First-principles data

| Compound | Symmetry | Functional | rms vibrational amplitude of strontium along a single axis at T = 0 K [Å] | rms vibrational amplitude of calcium along a single axis at T = 0 K [Å] | rms vibrational amplitude of selenium along a single axis at T = 0 K [Å] |
|---|---|---|---|---|---|
| Sr2CaSe3 | P-3m1 | r2SCAN+rVV10 | 0.043 | 0.053 | 0.044 |